Crystal; Symmetry; System; Method; Result
TiRu3O8; Immm; (011) surface, ending in O over O and 2 Ru and, on the other side, ending in 2 O over TiRu; r²SCAN; "surface energy γ̄ (mean of top and bottom surfaces) 1.50 J/m²; half the trace of the mean surface stress tensor (tensile positive) -0.1 N/m"
Ga₂Te₃ (gallium sesquitelluride); No. 9; (001) slab, terminated by a half-occupied layer of Ga over Te and, on the other side, terminated by a half-occupied layer of Ga over 2 Te; r2SCAN+rVV10; "surface energy γ̄ (mean of top and bottom surfaces) 0.70 J/m²; half the trace of the mean surface stress tensor (tensile positive) 0.4 N/m"
La₈GeSe₃S₄(101̄1) surface; No. 166; terminated by a half-occupied layer of Se₂S₂ over 4 La; r2SCAN+rVV10; "surface energy γ̄ (mean of top and bottom surfaces) 1.33 J/m²; half the trace of the mean surface stress tensor (tensile positive) 0.2 N/m"
Zr6CoGa2; P-62m; (0001) surface, ending in Zr3Co over Zr3Ga2 and, on the other side, ending in Zr3Ga2 over Zr3Co; r²SCAN; "surface energy γ̄ (mean of top and bottom surfaces) 1.80 J/m²; half the trace of the mean surface stress tensor (tensile positive) 2.0 N/m"
La₂NiGa₁₀(101) surface; No. 139; terminated by La over Ga and, on the other side, terminated by Ga over Ga, Ga, Ga, Ga, Ga and Ga; r²SCAN; "surface energy γ̄ (mean of top and bottom surfaces) 1.00 J/m²; half the trace of the mean surface stress tensor (tensile positive) 1.6 N/m"
Ba₇Al₁₃(0001) surface; No. 164; terminated by Ba over Al and, on the other side, terminated by Al over Ba; r²SCAN; "surface energy γ̄ (mean of top and bottom surfaces) 0.55 J/m²; half the trace of the mean surface stress tensor (tensile positive) 0.6 N/m"
CaFe₄Al₈(101) surface; No. 139; terminated by CaFe₂Al₂ over Al and, on the other side, terminated by Al over Al and Fe₂Al₂; r²SCAN; "surface energy γ̄ (mean of top and bottom surfaces) 1.70 J/m²; half the trace of the mean surface stress tensor (tensile positive) 0.5 N/m"
ordered Mg₀.₅Hg₀.₅S(101̄0) surface; No. 156; terminated by a half-occupied layer of MgS over HgS; r²SCAN; "surface energy γ̄ (mean of top and bottom surfaces) 0.49 J/m²; E − E_VBM of occupied surface states 0.15 eV; half the trace of the mean surface stress tensor (tensile positive) -0.2 N/m"
Sc6Sn2O; Fm-3m; (110) surface, ending in 4 Sc over Sc2Sn2O and, on the other side, ending in Sc2Sn2O over 4 Sc; r²SCAN; "surface energy γ̄ (mean of top and bottom surfaces) 1.27 J/m²; half the trace of the mean surface stress tensor (tensile positive) 1.2 N/m"
Y2Ir3Al; R-3m; (0001) surface, ending in Al over Y and, on the other side, ending in Y over 3 Ir; r²SCAN; "surface energy γ̄ (mean of top and bottom surfaces) 1.96 J/m²; half the trace of the mean surface stress tensor (tensile positive) 4.2 N/m"
Mn₅Ge₃(0001) surface; No. 193; terminated by Mn₃Ge₃ over 2 Mn and, on the other side, terminated by 2 Mn over Mn₃Ge₃; r²SCAN; "surface energy γ̄ (mean of top and bottom surfaces) 1.20 J/m²; half the trace of the mean surface stress tensor (tensile positive) 0.5 N/m"
TiW₄B₆(001) surface; No. 65; terminated by W₂B₄ over TiW₂B₂ and, on the other side, terminated by TiW₂B₂ over W₂B₄; r²SCAN; "surface energy γ̄ (mean of top and bottom surfaces) 3.89 J/m²; half the trace of the mean surface stress tensor (tensile positive) 3.2 N/m"
SmCo₂In(100) surface; No. 51; terminated by Co over SmCoIn and, on the other side, terminated by SmCoIn over Co; r²SCAN; "surface energy γ̄ (mean of top and bottom surfaces) 1.39 J/m²; half the trace of the mean surface stress tensor (tensile positive) 1.9 N/m"
V₅SiC₂(101) surface; No. 140; terminated by V over V and C and, on the other side, terminated by V over C; r²SCAN; "surface energy γ̄ (mean of top and bottom surfaces) 3.21 J/m²; half the trace of the mean surface stress tensor (tensile positive) 2.0 N/m"
MnNb3Se6; P6322; (0001) surface, ending in Mn over 3 Se and, on the other side, ending in 3 Se over 3 Nb; r²SCAN; "surface energy γ̄ (mean of top and bottom surfaces) 0.57 J/m²; half the trace of the mean surface stress tensor (tensile positive) 0.2 N/m"
LaNiCuAl(101̄1) surface; No. 160; terminated by a half-occupied layer of Al over Ni and, on the other side, terminated by a half-occupied layer of Al over Cu; r²SCAN; "surface energy γ̄ (mean of top and bottom surfaces) 1.46 J/m²; half the trace of the mean surface stress tensor (tensile positive) 1.1 N/m"
Gd3ZnO; Pm-3m; (111) surface, ending in half a plane of O over Gd3Zn; r²SCAN; "surface energy γ̄ (mean of top and bottom surfaces) 1.00 J/m²; half the trace of the mean surface stress tensor (tensile positive) 0.2 N/m"
ordered ZnTe₀.₅Se₀.₅(001) surface; No. 115; terminated by a half-occupied layer of Zn over Se and, on the other side, terminated by a half-occupied layer of Zn over Te; r2SCAN+rVV10; "surface energy γ̄ (mean of top and bottom surfaces) 0.63 J/m²; half the trace of the mean surface stress tensor (tensile positive) -0.2 N/m"
cubic Laves phase SrPd₂(100) surface; -; terminated by Sr over 2 Pd and, on the other side, terminated by 2 Pd over Sr; r²SCAN; "surface energy γ̄ (mean of top and bottom surfaces) 1.16 J/m²; half the trace of the mean surface stress tensor (tensile positive) 1.5 N/m"
SrIn; Fdd2; (111) surface, ending in half a plane of In over Sr and, on the other side, ending in half a plane of In over Sr and In; r²SCAN; "surface energy γ̄ (mean of top and bottom surfaces) 0.62 J/m²; half the trace of the mean surface stress tensor (tensile positive) 0.4 N/m"
Ti₅Ga₂C₃(0001) surface; No. 166; terminated by Ti over C and, on the other side, terminated by Ga over Ti and C; r²SCAN; "surface energy γ̄ (mean of top and bottom surfaces) 2.22 J/m²; half the trace of the mean surface stress tensor (tensile positive) 1.4 N/m"
TaSe₂ (tantalum(IV) selenide); No. 187; (0001) slab, terminated by Se over Ta, Se, Se, Ta, Se, Se and Ta; r2SCAN+rVV10; "surface energy γ̄ (mean of top and bottom surfaces) 0.19 J/m²; cleavage energy 24.0 meV/Å^2; half the trace of the mean surface stress tensor (tensile positive) -0.1 N/m"
In₂S₃ (diindium trisulfide); No. 9; (110) slab, terminated by S over S and In and, on the other side, terminated by S over In and S; r2SCAN+rVV10; "surface energy γ̄ (mean of top and bottom surfaces) 0.59 J/m²; half the trace of the mean surface stress tensor (tensile positive) -0.1 N/m"
SmZnTl(112̄1) surface; No. 194; terminated by a half-occupied layer of ZnTl over Sm; r²SCAN; "surface energy γ̄ (mean of top and bottom surfaces) 1.15 J/m²; half the trace of the mean surface stress tensor (tensile positive) 1.1 N/m"